[PET-OMat-S (machine-learned potential)] Cr1 Mn1 Se2 [P-3m1] (remark: not the ground state): bulk elastic modulus = 37 GPa
[rigid-ion Morse (force field)] Ba1 O6 Sn1 Sr1 Ti1 [Pmmm]: bulk elastic modulus = 160 GPa
[GGA-PBE] ordered In0.25Ga0.75Sb0.5As0.5 [Amm2]: bulk elastic modulus = 49 GPa
[GGA-PBEsol] ordered InSb0.75As0.25 [P-43m]: bulk elastic modulus = 45 GPa